| Compound | Symmetry | Theory | Result |
|---|---|---|---|
| NiPt(CN)6 | Fm-3m | r2SCAN shifted to the HSE06 gap | onset of direct absorption at 10 per μm 6.17 eV; direct absorption at 589 nm 0.00 per μm; efficiency of an ideal solar cell 0.5 μm thick by direct absorption 0.0 % |
| AuPF6 | Fm-3m | r2SCAN shifted to the HSE06 gap+SOC | onset of direct absorption at 10 per μm 7.64 eV; direct absorption at 589 nm 0.00 per μm; efficiency of an ideal solar cell 0.5 μm thick by direct absorption 1.4 % |
| ZnAl2S4 | Fd-3m | r2SCAN shifted to the HSE06 gap | onset of direct absorption at 10 per μm 5.00 eV; direct absorption at 589 nm 0.00 per μm; efficiency of an ideal solar cell 0.5 μm thick by direct absorption 0.8 % |
| Cs2NaAgF6 | Fm-3m | r2SCAN shifted to the HSE06 gap | onset of direct absorption at 10 per μm 3.08 eV; direct absorption at 589 nm 0.00 per μm; efficiency of an ideal solar cell 0.5 μm thick by direct absorption 3.8 % |
| Ca3Cr2Si3O12 | Ia-3d | r2SCAN+U shifted to the HSE06 gap | onset of direct absorption at 10 per μm 5.53 eV; direct absorption at 589 nm 0.00 per μm; efficiency of an ideal solar cell 0.5 μm thick by direct absorption 0.0 % |
| HfCl2 | P21/m | r2SCAN+rVV10 shifted to the HSE06 gap | onset of direct absorption at 10 per μm 1.69 eV; efficiency of an ideal solar cell 0.5 μm thick by direct absorption 28.9 % |
| cubic Sr2ZnMoO6 | - | r2SCAN shifted to the HSE06 gap | onset of direct absorption at 10 per μm 3.79 eV; direct absorption at 589 nm 0.00 per μm; efficiency of an ideal solar cell 0.5 μm thick by direct absorption 0.6 % |
| Rb3SbSe3 | P2_13 | r2SCAN+rVV10 shifted to the HSE06 gap | onset of direct absorption at 10 per μm 3.19 eV; direct absorption at 589 nm 0.00 per μm; efficiency of an ideal solar cell 0.5 μm thick by direct absorption 3.0 % |